Calculated properties

At the HSE06 on r2SCAN geometries level, an In atom (bonded to 5 O at 2.07 to 2.19 Å) in amorphous InGaZnO4 of low density (5.53 g/cm³) (defect-free, quenched sample 3) (remark: such values missed their lab check, which had only other elements; a learned potential made the glass) shows a ¹¹⁵In NQCC (C_Q) of 205 MHz.

At the r2SCAN with semicore states level, an In atom (bonded to 5 O at 2.15 to 2.30 Å) in amorphous indium-gallium oxide (3:1 In:Ga) (non-defective cell, melt-quench realization 3) (remark: such values missed their lab check, which had only other elements; a learned potential made the glass) shows a ¹¹⁵In NQCC (C_Q) of 270 MHz.

At the DFT (r2SCAN) level, an In atom (bonded to 5 O; 2.65 Å from the defect) at interstitial H (charge -1; as a hydroxyl; nearest metals In at 2.6 Å, In at 2.7 Å, In at 2.7 Å, In at 3.2 Å and In at 3.2 Å) in amorphous In2O3 (remark: such values missed their lab check, which had only other elements; a learned potential made the glass; it may ionize in a larger cell; metals trap two of the electrons, and in HSE06 such forms are almost never as stable as charge +1; includes a lasting rearrangement of the glass) shows a ¹¹⁵In NQCC (C_Q) of -307 MHz and a quadrupolar asymmetry of 0.08.

At the HSE06 on r2SCAN geometries level, an In atom (bonded to 6 O; 3.14 Å from the defect) at interstitial H (charge -1; as H on metal; nearest metals Ga at 1.9 Å, In at 2.0 Å, Zn at 2.5 Å, In at 3.0 Å and In at 3.1 Å) in amorphous indium gallium zinc oxide with an atomic ratio of In:Ga:Zn = 2:1:1 (remark: such values missed their lab check, which had only other elements; a learned potential made the glass; usually not the lowest form at this charge) shows a ¹¹⁵In NQCC (C_Q) of -108 MHz.

At the HSE06 on r2SCAN geometries level, an In atom (bonded to 6 O; 2.58 Å from the defect) at interstitial H (charge +1; as a hydroxyl; nearest metals In at 2.4 Å, In at 2.5 Å, In at 2.6 Å, Ga at 3.1 Å and In at 3.1 Å) in amorphous indium gallium zinc oxide with an atomic ratio of In:Ga:Zn = 3:1:1 (remark: such values missed their lab check, which had only other elements; a learned potential made the glass) shows a ¹¹⁵In NQCC (C_Q) of -306 MHz.

At the DFT (r2SCAN) level, an In atom (bonded to 5 O at 2.08 to 2.23 Å) in amorphous indium-gallium oxide (1:1 In:Ga) (non-defective cell, melt-quench realization 2) (remark: such values missed their lab check, which had only other elements; a learned potential made the glass) shows a ¹¹⁵In NQCC (C_Q) of -225 MHz and a quadrupolar asymmetry of 0.57.

According to HSE06 on r2SCAN geometries, an In atom (bonded to 5 O; 3.95 Å from the defect) at an O vacancy (charge +2; the missing O was bonded to 1 In, 1 Ga and 1 Zn; nearest metals Zn at 2.2 Å, In at 2.2 Å, Ga at 2.3 Å, Zn at 3.3 Å and In at 3.4 Å) in amorphous In-Ga-Zn oxide (In:Ga:Zn = 4:2:3) (remark: such values missed their lab check, which had only other elements; a learned potential made the glass) has a ¹¹⁵In NQCC (C_Q) of -210 MHz.

At the LAK on r2SCAN geometries level, an In atom (bonded to 6 O at 2.13 to 2.29 Å) in amorphous In-Ga-Zn oxide (In:Ga:Zn = 10:1:1) (defect-free, quenched sample 1) (remark: such values missed their lab check, which had only other elements; a learned potential made the glass) shows a ¹¹⁵In NQCC (C_Q) of -217 MHz.

According to DFT (r2SCAN), an In atom (bonded to 5 O; 3.53 Å from the defect) at an O vacancy holding one H (charge -1; as H on metal; the missing O was bonded to 2 In and 2 Zn; nearest metals Zn at 1.8 Å, In at 2.0 Å, Zn at 2.3 Å, In at 2.7 Å and In at 3.7 Å) in amorphous indium gallium zinc oxide with an atomic ratio of In:Ga:Zn = 5:1:6 (remark: such values missed their lab check, which had only other elements; a learned potential made the glass; it may ionize in a larger cell; metals trap two of the electrons, and in HSE06 such forms are almost never as stable as charge +1) has a ¹¹⁵In NQCC (C_Q) of 220 MHz and a quadrupolar asymmetry of 0.14.

At the r2SCAN with semicore states level, an In atom (bonded to 5 O at 2.05 to 2.33 Å) in amorphous indium gallium zinc oxide with an atomic ratio of In:Ga:Zn = 5:1:3 (non-defective cell, melt-quench realization 3) (remark: such values missed their lab check, which had only other elements; a learned potential made the glass) shows a ¹¹⁵In NQCC (C_Q) of -320 MHz.